## BeHBr (space group Cmc2₁)
r2SCAN+rVV10 results
in-plane electron effective mass: 0.51 mₑ
conduction-band density-of-states effective mass: 1.4 mₑ
effective density of states for electrons at room temperature: 4.3e+19 cm^-3
energy difference between the first and second conduction bands: 0.89 eV
hole effective mass mp*: 1.3 mₑ
hole eff. mass (in-plane): 1.7 mₑ